According to r2SCAN+U, the (110) surface of β-BiFeO3 (space group Pnma) has a surface energy of 0.88 J/m2.
At the r2SCAN, from the Fermi surface level, C15 HfMo₂ shows an average unscreened plasma frequency of 5.12 eV.